Calculated properties

[DFT-r2SCAN] Y6Al2O (Fm-3m, cubic): volume = 24.3 Å3/atom
[MACE-MPA-0 (machine-learned potential)] NbWRh2Ni4 (Cmmm, orthorhombic): volume = 13.1 Å3/atom